Calculated properties

compound & system & functional & remark & ¹⁷O quadrupolar coupling constant C$_Q$ [MHz] & ∫(ρ↑ − ρ↓) dV over the atom's Voronoi cell [electrons] \\
\hline
monoclinic hafnium(IV) oxide & $\mathrm{Ir_{Hf}}$ center, charge -2, spin 1/2, about C1 symmetry, nucleus: O with 1 Ir at 1.93 Å and 2 Hf at 2.01 to 2.12 Å, 1.93 Å from the atom with the most spin & r²SCAN on HSE06 geometries & this charge is never the stable one & -3.36 & 0.100 \\